Computed values

1. 4H-SiC, copper incorporated on the silicon sublattice (Cu_Si), 4H polytype, charge 0, spin 3/2, on the hexagonal site of Si, about C3v symmetry, nucleus: Si with 4 C at 1.86 to 1.89 Å, 3.09 Å from the atom with the most spin, mean of 6 alike: r²SCAN on HSE06 geometries (remark: the isotropic part lacks core polarization) isotropic ²⁹Si hyperfine coupling a 4.55 MHz, axial ²⁹Si hyperfine coupling b (A∥ = a + 2b) -0.52 MHz
2. diamond cubic Si [Fd-3m], Cu on Si's site, charge -2, spin 1/2, about Cs symmetry, nucleus: Si with 4 Si at 2.36 to 2.37 Å, 3.94 Å from the atom with the most spin, mean of 2 alike: HSE06 (remark: the isotropic part lacks core polarization) isotropic ²⁹Si hyperfine coupling a -21.9 MHz, axial ²⁹Si hyperfine coupling b (A∥ = a + 2b) -3.54 MHz
3. β-Si₃N₄, iron at an interstitial site (Feᵢ), charge 0, spin 1, about S6 symmetry, nucleus: Si with 4 N at 1.73 to 1.75 Å, 2.77 Å from the atom with the most spin, mean of 6 alike: PBEsol on HSE06 geometries (remark: the isotropic part lacks core polarization) isotropic ²⁹Si hyperfine coupling a 2.57 MHz, axial ²⁹Si hyperfine coupling b (A∥ = a + 2b) -0.46 MHz
4. α-quartz SiO₂, nitrogen–magnesium defect pair (N_O–Mg_Si), charge 0, spin 1/2, about C1 symmetry, nucleus: Si with 4 O at 1.60 to 1.71 Å, 2.87 Å from the atom with the most spin: DD-PBE0 on HSE06 geometries (remark: the isotropic part lacks core polarization) isotropic ²⁹Si hyperfine coupling a -3.00 MHz, axial ²⁹Si hyperfine coupling b (A∥ = a + 2b) -1.97 MHz